DFT results

formula, symmetry, case, method, V/N [Å^3/atom]
In₂HgTe₂, #11, -, PET-OMAD-S (machine-learned potential), 29.6
Sc₃Ga₃WO₁₂, #146, -, hybrid DFT (HSE06), 10.9
Co₃Ni₇, #38, +1% uniaxial strain along [100], DFT-PBEsol, 10.4
CdGd₃O, #166, -2% uniaxial strain along [0001], CHGNet 0.3.0 (machine-learned potential), 23.7
BaCaAl₄O₈, #6, -, SCAN, 11.2
Bi8O8Te3S, P4/mmm, -, PET-OMat-S (machine-learned potential), 20.1
HfWO₅, #12, +0.5% uniaxial strain along [001], AM05, 14.1
V2Pt3, Immm, -, BEEF-vdW, 14.7